Simulation summary

| Formula | Symmetry | System | Theory | Ionization potential (IP) [eV] |
|---|---|---|---|---|
| tetragonal Co4SrGe6 (001) | #121 | 8.5 Å thin film | HSE06 | 4.40 |
| cubic CrK3H6 (110) | #225 | 5.9 Å thin film | r2SCAN+rVV10 | 3.68 |